Q: What does DFT (r2SCAN) give for monoclinic Pb15Ti16ReO48 (Cm)?
A: The volume is 13.2 Å³/atom.

Q: What does r2SCAN+rVV10 give for the (012) surface of Li2FeW2O8 (P-1) (remark: about 0.7 eV less on a face of like energy)?
A: The semilocal electron affinity is 4.03 eV and the semilocal ionisation energy is 4.71 eV.

Task: estimate the DFT (r2SCAN) result for the (01-18) surface of Ba4O3 (R-3m).
Answer: surface energy 0.32 J/m2

Q: What does DFT (r2SCAN) give for orthorhombic Ti3Mo2Tc3 (Immm)?
A: The shear modulus is 108 GPa and the Young's modulus is 279 GPa.

Q: What does DFT (r2SCAN) give for the (112) surface of MoRhP (Pnma)?
A: The surface energy is 2.08 J/m2.

Q: What does the study of doping limits (r2SCAN, against HSE06's band edges) give for cubic ordered InSb0.125As0.875 (F-43m)?
A: The n-type doping limit below the conduction-band bottom is -1.35 eV, the p-type doping limit above the valence-band top is -0.48 eV and the lower doping limit is -1.35 eV.

Task: estimate the DFT (r2SCAN) result for the rhombohedral La3IrCd3 (11-20) surface (R-3).
Answer: surface energy 0.74 J/m2

Q: What does DFT (r2SCAN) give for triclinic Ti7Ta8WC16 (P-1)?
A: The volume is 10.6 Å³/atom.

Task: estimate the hybrid DFT (HSE06) result for orthorhombic CaAgPO4 (Cmcm).
Answer: computed least direct gap 4.77 eV and computed band gap with spin-orbit coupling 3.76 eV

Task: estimate the DFT (r2SCAN) result for the (100) surface of VCr (Pm-3m).
Answer: surface energy 2.51 J/m2

Task: estimate the hybrid DFT (HSE06) result for monoclinic Ag12Zn11In12WSe36 (Cm).
Answer: computed band gap 0.00 eV

Task: estimate the hybrid DFT (HSE06) result for a neutral selenium vacancy in zinc blende ZnSe (F-43m) (under selenium-rich conditions).
Answer: formation energy 3.96 eV